Calculated properties

| Formula | System | Method | Remark | Closest Ga–S contact around 4-coordinate Ga [Å] | Largest Ga–S interatomic distance for Ga with 4 neighbours [Å] | Closest Ga–S contact around 6-coordinate Ga [Å] | Largest Ga–S interatomic distance for Ga with 6 neighbours [Å] |
|---|---|---|---|---|---|---|---|
| an α-In2Se3-type monolayer of Ga2S3 | at +2% biaxial strain, relaxed from a polar start, fourfold metal below and sixfold above | r2SCAN+rVV10 | not checked against measurements | 2.19 | 2.34 | 2.39 | 2.61 |